When the reaction [C7H5O2]* + Ru(EtCp)2 → EtCp* + [C7H5O2]Ru(EtCp)* (Ru(EtCp)2 = bis(ethylcyclopentadienyl)ruthenium) at a full inhibitor layer of benzoic acid (bound by PhCOOH → C7H5O2* + ½ H2; 1.9 per nm²) on clean Ru(0001) (1.57 nm² supercell, gas pressure 10 Pa) is calculated with transition-state theory on optB88-vdW//r2SCAN+rVV10 (remark: not checked against measurements; from a constrained structure, not a true saddle; its electronic state is in doubt; the final products' energy is unknown; with estimated vibrations), the log10 of the site-normalized net reaction rate in s⁻¹ at 150 °C, with competing channels neglected is -39.0, the log10 of the site-normalized net reaction rate in s⁻¹ at 250 °C, with competing channels neglected is -31.8 and the log10 of the site-normalized net reaction rate in s⁻¹ at 350 °C, with competing channels neglected is -26.9.
We ran transition-state theory on r2SCAN+rVV10 on the reaction Ru(C6H6)(chd·H)* + H2 → Ru(chd·H)(H2)* + C6H6 (with the co-reactant's H-H bond parted) on amorphous HfO2 with 6.7 OH per nm², carrying the product of O-H* + Ru(C6H6)(chd) → O-Ru(C6H6)(chd·H)* (1.19 nm² cell, gas at 10 Pa) (remark: not checked against measurements; a lower path may exist; a structure isn't fully relaxed; one patch of a glass that a learned potential made; the saddle may be that of another motion; with estimated vibrations) and found that its log10 of the site-normalized net reaction rate in s⁻¹ at 150 °C, with competing channels neglected is -13.0, its log10 of the site-normalized net reaction rate in s⁻¹ at 250 °C, with competing channels neglected is -9.9, its log10 of the site-normalized net reaction rate in s⁻¹ at 350 °C, with competing channels neglected is -7.7 and its log10 of the site-normalized net reaction rate in s⁻¹ at 450 °C, with competing channels neglected is -6.2.
We ran transition-state theory on optB88-vdW//r2SCAN+rVV10 on the reaction [C4H9S]* + CoCp(CO)2 → [C4H9S]Co(C5H5)(CO)* + CO (CoCp(CO)2 = dicarbonyl(cyclopentadienyl)cobalt) at a full inhibitor layer of butanethiol (bound by BuSH → C4H9S* + ½ H2; 6.1 per nm²), less one molecule per cell, on clean Cu(111) (1.48 nm² supercell, gas pressure 10 Pa) (remark: not checked against measurements; the top may be a constrained point on the way into the layer; with estimated vibrations) and found that its log10 of the site-normalized net reaction rate in s⁻¹ at 150 °C, with competing channels neglected is -19.7, its log10 of the site-normalized net reaction rate in s⁻¹ at 250 °C, with competing channels neglected is -16.0 and its log10 of the site-normalized net reaction rate in s⁻¹ at 350 °C, with competing channels neglected is -13.5.
When the reaction MoCl5 → MoCl4* + Cl* at a full inhibitor layer of iodoethane (bound by EtI → C2H5* + I*; 1.7 per nm²) on pristine TiN(100) (1.78 nm² supercell, gas pressure 10 Pa) is calculated with transition-state theory on optB88-vdW//r2SCAN+rVV10 (remark: not checked against measurements; its electronic state is in doubt; the inhibitors move aside, over an unknown barrier; the product can fall back, so it assumes a further step that takes 1 s; with estimated vibrations), the log10 of the site-normalized net reaction rate in s⁻¹ at 250 °C, with competing channels neglected is -1.6, the log10 of the site-normalized net reaction rate in s⁻¹ at 400 °C, with competing channels neglected is -1.1 and the log10 of the site-normalized net reaction rate in s⁻¹ at 550 °C, with competing channels neglected is -0.8.
When the reaction O-H* + Ru(tmm)(CO)3 → O-Ru(CO)3(tmm·H)* (Ru(tmm)(CO)3 = tricarbonyl(trimethylenemethane)ruthenium) at a full inhibitor layer of aniline (bound by aniline + OH* → C6H6N* + H2O; 3.6 per nm²) on wurtzite-type CoO(0001) surface with a bridging OH coverage of 5.7 nm⁻² (model of the native oxide of Co) (1.40 nm² supercell, gas pressure 10 Pa) is calculated with transition-state theory on r2SCAN+rVV10 (remark: not checked against measurements; an upper limit; from a constrained structure, not a true saddle; the final products' energy is unknown; the true top may be higher; with estimated vibrations), the log10 of the site-normalized net reaction rate in s⁻¹ at 150 °C, with competing channels neglected is -27.5, the log10 of the site-normalized net reaction rate in s⁻¹ at 250 °C, with competing channels neglected is -22.4 and the log10 of the site-normalized net reaction rate in s⁻¹ at 350 °C, with competing channels neglected is -18.9.
We ran transition-state theory on rev-vdW-DF2//r2SCAN+rVV10 on the reaction MoO2Cl2 → MoO2Cl* + Cl* at a full inhibitor layer of 1,3-diisopropylimidazol-2-ylidene (bound by IiPr → C9H15N2* + ½ H2; 2.0 per nm²), less one molecule per cell, on clean Mo(110) (1.54 nm² supercell, gas pressure 10 Pa) (remark: not checked against measurements; an upper limit; with estimated vibrations) and found that its log10 of the site-normalized net reaction rate in s⁻¹ at 250 °C, with competing channels neglected is 4.2, its log10 of the site-normalized net reaction rate in s⁻¹ at 400 °C, with competing channels neglected is 4.2 and its log10 of the site-normalized net reaction rate in s⁻¹ at 550 °C, with competing channels neglected is 4.1.
When the reaction C2H3O2* + H2O → AcOH + OH* at a full inhibitor layer of acetic acid (bound by AcOH + OH* → C2H3O2* + H2O; 4.1 per nm²) on amorphous MoO$_3$ slab with a surface OH density of 4.1 per nm², modeling the native oxide on molybdenum (1.46 nm² supercell, gas pressure 10 Pa) is calculated with transition-state theory on rev-vdW-DF2//r2SCAN+rVV10 (remark: r2SCAN+rVV10 missed its lab check on layers' densities and losses; an upper limit; from a constrained structure, not a true saddle; one patch of a glass that a learned potential made; the loss may only thin the layer; with estimated vibrations), the log10 of the site-normalized net reaction rate in s⁻¹ at 150 °C, with competing channels neglected is 0.7, the log10 of the site-normalized net reaction rate in s⁻¹ at 250 °C, with competing channels neglected is 1.2, the log10 of the site-normalized net reaction rate in s⁻¹ at 350 °C, with competing channels neglected is 1.5 and the log10 of the site-normalized net reaction rate in s⁻¹ at 450 °C, with competing channels neglected is 1.8.
When the reaction [C2H3O2]* + MoCl5 → Cl* + [C2H3O2]MoCl4* at a full inhibitor layer of acetic acid (bound by AcOH + OH* → C2H3O2* + H2O; 3.9 per nm²) on a-Ta$_2$O$_5$ slab with 4.7 surface OH per nm² (1.27 nm² supercell, gas pressure 10 Pa) is calculated with transition-state theory on optB88-vdW//r2SCAN+rVV10 (remark: not checked against measurements; from a constrained structure, not a true saddle; in the adsorbed product the ligand only bridges to the surface; one patch of a glass that a learned potential made; other bonds change too; the product can fall back, so it assumes a further step that takes 1 s; the slab has a lower form; with estimated vibrations), the log10 of the site-normalized net reaction rate in s⁻¹ at 250 °C, with competing channels neglected is 1.0 and the log10 of the site-normalized net reaction rate in s⁻¹ at 400 °C, with competing channels neglected is -1.9.
We ran transition-state theory on HSE06-D3(BJ)//r2SCAN+rVV10 on the reaction Mo(PhEt)2 → Mo(PhEt)* + PhEt (Mo(PhEt)2 = bis(ethylbenzene)molybdenum) on (0001)-oriented 4H-SiC whose topmost Si atoms each carry one chemisorbed H (0.98 nm² supercell, gas pressure 10 Pa) (remark: r2SCAN+rVV10 missed its lab check on sticking probabilities; a lower path may exist; a structure isn't fully relaxed; crowded by its periodic images; on the hexagonally stacked one of this polytype's two terraces) and found that its log10 of the site-normalized net reaction rate in s⁻¹ at 150 °C, with competing channels neglected is -16.1, its log10 of the site-normalized net reaction rate in s⁻¹ at 250 °C, with competing channels neglected is -13.2, its log10 of the site-normalized net reaction rate in s⁻¹ at 350 °C, with competing channels neglected is -11.2 and its log10 of the site-normalized net reaction rate in s⁻¹ at 450 °C, with competing channels neglected is -9.7.
We ran transition-state theory on r2SCAN+rVV10 on the reaction Hf(NMe2)4 → C8H23HfN4* + H* (by C-H scission; Hf(NMe2)4 = tetrakis(dimethylamido)hafnium) at a full inhibitor layer of phenylphosphonic acid (bound by PhPO3H2 → PC6H6O3* + ½ H2; 2.0 per nm²), less one molecule per cell, on clean W(110) (1.48 nm² supercell, gas pressure 10 Pa) (remark: not checked against measurements; assumes that the H is carried off; with estimated vibrations) and found that its log10 of the site-normalized net reaction rate in s⁻¹ at 150 °C, with competing channels neglected is 4.1, its log10 of the site-normalized net reaction rate in s⁻¹ at 250 °C, with competing channels neglected is 4.1 and its log10 of the site-normalized net reaction rate in s⁻¹ at 350 °C, with competing channels neglected is 4.0.
We ran transition-state theory on HSE06-D3(BJ)//r2SCAN+rVV10 on the reaction O-H* + HfCl4 → O-HfCl3* + HCl at a full inhibitor layer of trimethoxy(propyl)silane (bound by Si(nPr)(OMe)3 + H* → SiC5H13O2* + CH4O; 2.0 per nm²) on amorphous WO3 with 4.1 OH per nm² (a model of tungsten's native oxide) (1.46 nm² cell, gas at 10 Pa) (remark: not checked against measurements; a higher saddle may lie on the way; an unconfirmed saddle; one patch of a glass that a learned potential made; with estimated vibrations) and found that its log10 of the site-normalized net reaction rate in s⁻¹ at 150 °C, with competing channels neglected is -4.2, its log10 of the site-normalized net reaction rate in s⁻¹ at 250 °C, with competing channels neglected is -3.5 and its log10 of the site-normalized net reaction rate in s⁻¹ at 350 °C, with competing channels neglected is -3.0.
We ran transition-state theory on r2SCAN+rVV10 on the reaction Si-H* + RuO4 → Si-(RuO4·H)* on SiO$_2$(101) in the α-cristobalite phase functionalized with Si-H groups at 4.9 nm⁻² (1.63 nm² supercell, gas pressure 10 Pa) (remark: this method missed its lab check on sticking probabilities; a lower, reacted state exists) and found that its log10 of the site-normalized net reaction rate in s⁻¹ at 150 °C, with competing channels neglected is -0.8, its log10 of the site-normalized net reaction rate in s⁻¹ at 250 °C, with competing channels neglected is -0.5, its log10 of the site-normalized net reaction rate in s⁻¹ at 350 °C, with competing channels neglected is -0.2 and its log10 of the site-normalized net reaction rate in s⁻¹ at 450 °C, with competing channels neglected is 0.0.
When the reaction Hf(OtBu)4 → Hf(OtBu)3* + OtBu* (opening one of the surface's Si-N bonds; Hf(OtBu)4 = tetrakis(tert-butoxo)hafnium) on F/NH-terminated amorphous Si$_3$N$_4$ (4.3 F nm⁻², 4.3 NH nm⁻²) (1.16 nm² supercell, gas pressure 10 Pa) is calculated with transition-state theory on r2SCAN+rVV10 (remark: this method missed its lab check on sticking probabilities; a higher saddle may lie on the way; crowded by its periodic images; its edge-sharing tetrahedra may be unusually reactive; one patch of a glass that a learned potential made; the product can fall back, so it assumes a further step that takes 1 s; the slab has a lower form; with estimated vibrations), the log10 of the site-normalized net reaction rate in s⁻¹ at 150 °C, with competing channels neglected is -6.6, the log10 of the site-normalized net reaction rate in s⁻¹ at 250 °C, with competing channels neglected is -8.9, the log10 of the site-normalized net reaction rate in s⁻¹ at 350 °C, with competing channels neglected is -10.4 and the log10 of the site-normalized net reaction rate in s⁻¹ at 450 °C, with competing channels neglected is -11.6.
We ran transition-state theory on rev-vdW-DF2//r2SCAN+rVV10 on the reaction Ru(dmbd)(CO)3 → Ru(dmbd)(CO)2* + CO* (Ru(dmbd)(CO)3 = tricarbonyl(2,3-dimethylbutadiene)ruthenium) on pristine NiAl(110) (0.92 nm² supercell, gas pressure 10 Pa) (remark: this method missed its lab check on sticking probabilities; a higher saddle may lie on the way; the adsorbed molecule has a nearly broken bond; the product can fall back, so it assumes a further step that takes 1 s) and found that its log10 of the site-normalized net reaction rate in s⁻¹ at 150 °C, with competing channels neglected is 4.2, its log10 of the site-normalized net reaction rate in s⁻¹ at 250 °C, with competing channels neglected is 2.7, its log10 of the site-normalized net reaction rate in s⁻¹ at 350 °C, with competing channels neglected is -0.4 and its log10 of the site-normalized net reaction rate in s⁻¹ at 450 °C, with competing channels neglected is -2.6.
When the reaction O-H* + InMe3 → O-InMe2* + CH4 (InMe3 = trimethylindium) at a full inhibitor layer of aniline (bound by aniline + OH* → C6H6N* + H2O; 4.5 per nm²) on a-Al$_2$O$_3$ slab with 7.2 surface OH per nm² (1.11 nm² supercell, gas pressure 10 Pa) is calculated with transition-state theory on rev-vdW-DF2//r2SCAN+rVV10 (remark: not checked against measurements; one patch of a glass that a learned potential made; the slab has a lower form; with estimated vibrations), the log10 of the site-normalized net reaction rate in s⁻¹ at 150 °C, with competing channels neglected is -17.8, the log10 of the site-normalized net reaction rate in s⁻¹ at 250 °C, with competing channels neglected is -15.1 and the log10 of the site-normalized net reaction rate in s⁻¹ at 350 °C, with competing channels neglected is -13.1.
When the reaction Hf(NMe2)4 → C8H23HfN4* + H* (by C-H scission; Hf(NMe2)4 = tetrakis(dimethylamido)hafnium) at a full inhibitor layer of butanethiol (bound by BuSH → C4H9S* + H*; 3.6 per nm²) on bare Si-Co-Si-terminated CoSi$_2$(111) surface (1.10 nm² supercell, gas pressure 10 Pa) is calculated with transition-state theory on optB88-vdW//r2SCAN+rVV10 (remark: not checked against measurements; a product has no bond to the surface, and might desorb; assumes that the H is carried off; from a constrained structure, not a true saddle; with estimated vibrations), the log10 of the site-normalized net reaction rate in s⁻¹ at 150 °C, with competing channels neglected is -21.1, the log10 of the site-normalized net reaction rate in s⁻¹ at 250 °C, with competing channels neglected is -18.7 and the log10 of the site-normalized net reaction rate in s⁻¹ at 350 °C, with competing channels neglected is -17.1.
When the reaction C5H7O2* + H2O → Hacac + OH* at a full inhibitor layer of acetylacetone (enol) (bound by Hacac → C5H7O2* + H*; 2.6 per nm²) on clean (001) surface of C54-type TiSi$_2$ (1.57 nm² supercell, gas pressure 10 Pa) is calculated with transition-state theory on r2SCAN+rVV10 (remark: this method missed its lab check on layers' densities and losses; a structure isn't fully relaxed; includes a rearrangement of the surface; the slab has a lower form), the log10 of the site-normalized net reaction rate in s⁻¹ at 150 °C, with competing channels neglected is -8.6, the log10 of the site-normalized net reaction rate in s⁻¹ at 250 °C, with competing channels neglected is -5.6, the log10 of the site-normalized net reaction rate in s⁻¹ at 350 °C, with competing channels neglected is -3.7 and the log10 of the site-normalized net reaction rate in s⁻¹ at 450 °C, with competing channels neglected is -2.3.
We ran transition-state theory on rev-vdW-DF2//r2SCAN+rVV10 on the reaction O-H* + Ru(EtCp)2 → O-Ru(EtCp)* + EtCpH (Ru(EtCp)2 = bis(ethylcyclopentadienyl)ruthenium) at a full inhibitor layer of (dimethylamino)trimethylsilane (bound by SiMe3(NMe2) + H* → SiC3H9* + C2H7N; 2.3 per nm²), less one molecule per cell, on hydroxylated rutile SnO$_2$(110) carrying 4.7 terminal OH per nm² and 4.7 bridging OH per nm² (1.29 nm² supercell, gas pressure 10 Pa) (remark: not checked against measurements; from a constrained structure, not a true saddle; sensitive to the slab's thickness; the product can fall back, so it assumes a further step that takes 1 s; with estimated vibrations) and found that its log10 of the site-normalized net reaction rate in s⁻¹ at 150 °C, with competing channels neglected is -18.3, its log10 of the site-normalized net reaction rate in s⁻¹ at 250 °C, with competing channels neglected is -14.6 and its log10 of the site-normalized net reaction rate in s⁻¹ at 350 °C, with competing channels neglected is -11.9.
When the reaction Ru(CO)3(chd·H)* + H2 → Ru(CO)2(chd·H)(H2)* + CO on amorphous TiO2 with 4.1 OH per nm², carrying the product of O-H* + Ru(chd)(CO)3 → O-Ru(CO)3(chd·H)* (1.46 nm² cell, gas at 10 Pa) is calculated with transition-state theory on HSE06-D3(BJ)//r2SCAN+rVV10 (remark: not checked against measurements; a lower path may exist; one patch of a glass that a learned potential made; the ligand could probably leave far faster unaided; with estimated vibrations), the log10 of the site-normalized net reaction rate in s⁻¹ at 150 °C, with competing channels neglected is -12.2, the log10 of the site-normalized net reaction rate in s⁻¹ at 250 °C, with competing channels neglected is -9.3, the log10 of the site-normalized net reaction rate in s⁻¹ at 350 °C, with competing channels neglected is -7.2 and the log10 of the site-normalized net reaction rate in s⁻¹ at 450 °C, with competing channels neglected is -5.8.
We ran transition-state theory on rev-vdW-DF2//r2SCAN+rVV10 on the reaction HfCp(OMe)3 → C8H13HfO3* + H* (by C-H scission, with the H going to the surface's N; HfCp(OMe)3 = (cyclopentadienyl)trimethoxohafnium) on bare cubic TaN(100), distorted (1.54 nm² cell, gas at 10 Pa) (remark: this method missed its lab check on sticking probabilities; a structure isn't fully relaxed; its electronic state is in doubt; the ideal slab's distortion is peculiar to this cell; the product can fall back, so it assumes a further step that takes 1 s) and found that its log10 of the site-normalized net reaction rate in s⁻¹ at 150 °C, with competing channels neglected is -8.3, its log10 of the site-normalized net reaction rate in s⁻¹ at 250 °C, with competing channels neglected is -6.9, its log10 of the site-normalized net reaction rate in s⁻¹ at 350 °C, with competing channels neglected is -5.9 and its log10 of the site-normalized net reaction rate in s⁻¹ at 450 °C, with competing channels neglected is -5.1.
We ran transition-state theory on rev-vdW-DF2//r2SCAN+rVV10 on the reaction Cl* + Hf(NEtMe)4 → NEtMe* + HfCl(NEtMe)3 (Hf(NEtMe)4 = tetrakis(ethylmethylamido)hafnium) on Cl/Si(100)-(2×1) at one Cl per dimer atom (1.18 nm² supercell, gas pressure 10 Pa) (remark: this method missed its lab check on sticking probabilities; a lower path may exist; an electron probably moves on adsorption; crowded by its periodic images) and found that its log10 of the site-normalized net reaction rate in s⁻¹ at 150 °C, with competing channels neglected is -13.8, its log10 of the site-normalized net reaction rate in s⁻¹ at 250 °C, with competing channels neglected is -12.2, its log10 of the site-normalized net reaction rate in s⁻¹ at 350 °C, with competing channels neglected is -11.0 and its log10 of the site-normalized net reaction rate in s⁻¹ at 450 °C, with competing channels neglected is -10.1.
We ran transition-state theory on r2SCAN+rVV10 on the reaction Ru(dmbd)(CO)3 → RuC9H10O3* (in which the surface's O-H bond parts; Ru(dmbd)(CO)3 = tricarbonyl(2,3-dimethylbutadiene)ruthenium) on ZnO(0001) (wurtzite, hydroxylated, bridging OH 5.6/nm²) (1.08 nm² supercell, gas pressure 10 Pa) (remark: this method missed its lab check on sticking probabilities; a lower, reacted state exists; the polar slab has an unscreened field; the product can fall back, so it assumes a further step that takes 1 s) and found that its log10 of the site-normalized net reaction rate in s⁻¹ at 150 °C, with competing channels neglected is -1.3, its log10 of the site-normalized net reaction rate in s⁻¹ at 250 °C, with competing channels neglected is -4.3, its log10 of the site-normalized net reaction rate in s⁻¹ at 350 °C, with competing channels neglected is -6.3 and its log10 of the site-normalized net reaction rate in s⁻¹ at 450 °C, with competing channels neglected is -7.8.
We ran transition-state theory on optB88-vdW//r2SCAN+rVV10 on the reaction MoOF3* + H2 → MoHF3(OH)* on Cu$_2$O(100) with 5.6 bridging OH/nm² standing in for copper's native oxide, carrying the product of the reaction O-H* + MoOF$_4$ → O-MoOF$_3$* + HF (1.43 nm² supercell, gas pressure 10 Pa) (remark: not checked against measurements; the precursor's own reaction is doubtful; the product can fall back, so it assumes a further step that takes 1 s; with estimated vibrations) and found that its log10 of the site-normalized net reaction rate in s⁻¹ at 150 °C, with competing channels neglected is -25.9, its log10 of the site-normalized net reaction rate in s⁻¹ at 250 °C, with competing channels neglected is -23.2, its log10 of the site-normalized net reaction rate in s⁻¹ at 350 °C, with competing channels neglected is -21.3 and its log10 of the site-normalized net reaction rate in s⁻¹ at 450 °C, with competing channels neglected is -20.0.